We ran DFT-r2SCAN on AgCu3V4O12 (Immm) and found that its magnetic moment is 0.0 μB per atom.